Within r2SCAN, rhombohedral CaZr4O8 (R-3m, No. 166) (remark: doubtful: it includes the strain energy of another functional's geometry) is found to have a formation energy of -3.3 eV/atom.